DFT results

compound & system & method & remark & ¹⁷O quadrupolar coupling constant C_Q [MHz] \\
\hline
amorphous InGaZnO4 & O atom (bonded to 1 In, 1 Ga and 2 Zn; to 1 Ga and 2 Zn without the defect; 2.83 Å from the defect) at interstitial H (charge -1; as H on metal; nearest metals In at 1.8 Å, Zn at 2.0 Å, In at 2.2 Å, In at 2.7 Å and Zn at 2.8 Å) & HSE06 on r2SCAN geometries & such values missed their lab check; a learned potential made the glass; usually not the lowest form at this charge & 3.50 \\